Simulation summary

pristine am-InGaZnO4 surface, surface Zn atom (bonded to 3 O, and to F of the adsorbate; 1.6 Å below the adsorbate-free surface's top heavy atom; one of 2 alike) beside reacted ClF3 (split into ClF2 (on In and O) and F (on Zn)), surface coverage 0.86 nm⁻² | r2SCAN+rVV10 (remark: one small patch, and a learned potential made the glass; other products may be lower) | shortest Zn-O bond distance 1.95 angstrom | longest Zn–O bond length 2.03 angstrom | Zn–F bond length to the adsorbate 1.96 angstrom
fluorinated wurtzite ZnO(10-10), with 11.9 F per nm², surface Zn atom (bonded to 2 O and 2 F, and to Cl of the adsorbate; 2.7 Å below the adsorbate-free surface's top heavy atom) beside reacted MoO2Cl2 (split into ClMoO2 (on F, O and Zn) and Cl (on Zn)), surface coverage 0.75 nm⁻² | r2SCAN+rVV10 (remark: the surface is metastable, as it has a lower form; other products may be lower) | shortest Zn-O bond distance 1.98 angstrom | longest Zn–O bond length 1.99 angstrom | shortest Zn-F bond distance 2.01 angstrom | longest Zn–F bond length 2.02 angstrom | Zn–Cl bond length to the adsorbate 2.40 angstrom